Simulation summary

| formula | space group | case | theory | remark | result |
|---|---|---|---|---|---|
| tetragonal WRhPtNi | I-4m2, No. 119 | zinc on the platinum site, 1 of 8 replaced | HSE06 | - | electronic DOS in a window of about ±0.4 eV centered on the Fermi energy 0.409 states/eV per atom |
| tetragonal Hf3Pd5 | P4/mmm, No. 123 | (110) facet, d_slab = 4.8 Å | MACE-MPA-0 (machine-learned potential) | - | E_surf 1.38 J/m2 |
| hexagonal KCdCO3F | P-6c2, No. 188 | barium on the potassium site, 1 of 6 replaced | PBEsol | - | substitution energy E_sub -1.06 eV |
| orthorhombic Mn5FeCo6 | Cmmm, No. 65 | (010) facet, d_slab = 6.0 Å | HSE06 | - | net magnetization 2.79 μB/atom |
| orthorhombic Au4In3Sb | Pmm2, No. 25 | mercury on the gold site (next to 2 Au, 3 In and 4 Sb), 6.25% Hg-doped | r²SCAN+SOC | - | electronic DOS in a window of about ±0.4 eV centered on the Fermi energy 0.321 states/eV per atom |
| Cd3ZnSe2Te2 | Amm2 | neutral Te-on-Zn antisite, 32-atom cell, from the pure elements | r²SCAN+D3(BJ) | doubtful: it includes the strain energy of another functional's geometry | ΔE_f 2.54 eV |
| Y3Mn4Sn4 | Immm | - | PBEsol | - | electronic DOS in a window of about ±0.4 eV centered on the Fermi energy 0.942 states/eV per atom; spin polarisation near the Fermi level -41.96 %; shear modulus (VRH average) 40.57 GPa; isotropic Young's modulus in the Voigt–Reuss–Hill (VRH) scheme 103.2 GPa; maximum zone-centre phonon frequency ω_max of the modelled cell 243.2 cm^-1; maximum site-projected spin moment 3.033 μ_B |
| orthorhombic La2FeGe4 | Amm2, No. 38 | - | MACE-MPA-0 (machine-learned potential) | - | ΔE_f -0.63 eV/atom |
| PtSn2Nb2S10 | Cm | - | r²SCAN+D3(BJ) | - | lattice constant a 22.39 Å; lattice parameter b 3.565 Å; lattice constant c 8.580 Å; theoretical density 4.775 g/cm³; average nearest-neighbour interatomic distance 2.426 Å; β (conventional cell) 107.5 degrees |
| tetragonal Hf5NbFe4 | P4/mmm, No. 123 | (101) facet, d_slab = 9.2 Å | HSE06 | doubtful | E_vac − E_F 3.88 eV |
| orthorhombic magnesium sulfate (MgSO4) | Pmn21, No. 31 | neutral oxygen vacancy (site 2 of 3), 24-atom host supercell | PBEsol+D3(BJ) | - | computed width of the largest electronic gap close to E_F 5.497 eV; computed electronic gap between occupied and empty levels 5.497 eV |
| rhombohedral Ga6AlN7 | R3m, No. 160 | - | PBEsol | - | computed width of the largest electronic gap close to E_F 1.899 eV; computed electronic gap between occupied and empty levels 1.899 eV |
| monoclinic In6P5As | C2, No. 5 | (100) facet, d_slab = 12.5 Å | LDA | doubtful: it includes the strain energy of another functional's geometry | E_surf 0.77 J/m2 |
| triclinic Y6As2PS3 | P-1, No. 2 | neutral yttrium vacancy (next to 3 As and 3 S), 36-atom host supercell | HSE06 | - | electronic DOS in a window of about ±0.4 eV centered on the Fermi energy 0.232 states/eV per atom |
| tetragonal beryllium oxide (BeO) | P42/mnm, No. 136 | bromine on the oxygen site, 1 of 32 replaced | PBEsol | - | substitution energy E_sub 10.93 eV |
| trigonal FeCo3Pd2 | P3m1, No. 156 | (11-20) facet, d_slab = 5.2 Å | HSEsol | doubtful | E_vac − E_F 4.32 eV |